rev-vdW-DF2 run on SiBr3I adsorbed on the (110) facet of tetragonal-phase MoSi2 terminated by molybdenum and silicon finished: shortest bond from adsorbate Si to surface Si = 2.55 Å, shortest bond from adsorbate Br to surface Mo = 2.66 Å, shortest bond from adsorbate I to surface Mo = 2.83 Å, longest Br-Si bond length within the adsorbate = 2.54 Å, Si-I bond length within the adsorbate = 2.75 Å